Calculations on SiO₂/Si(110) abrupt interface with As substituted for Si (incorporated dose: 1.59x10^14 at/cm2) with r2SCAN meta-GGA (remark: a nearly equal site gives another shift; includes band bending; an idealized interface; this method failed its lab check) yield a ΔV_dopant (electron energy, SiO₂ − Si) of -0.51 eV.
With r2SCAN meta-GGA, we obtain for B in place of Si at the interface of SiO2 on Si(001), abrupt model (0.42×10¹⁴ per cm²) (remark: includes band bending; an idealized interface; this method failed its lab check) a ΔV_dopant (electron energy, SiO₂ − Si) of 0.20 eV.
With r2SCAN meta-GGA, we obtain for Al in place of Si at the interface of SiO2 on Si(110), abrupt model (0.8×10¹⁴ per cm²) (remark: includes band bending; an idealized interface; this method failed its lab check) a ΔV_dopant (electron energy, SiO₂ − Si) of 0.13 eV.